Simulation summary

LiMnGaF6 (space group P321) / HSE06 / highest magnetic moment on any atom: 4.27 Bohr magnetons / magnetic polarization J: 0.19 T / E(lowest non-FM order) − E(FM): 0.0 meV per magnetic atom
Cu2MnAl-type Fe2CrGa, (110)-oriented surface / PBEsol / workfunction: 4.87 eV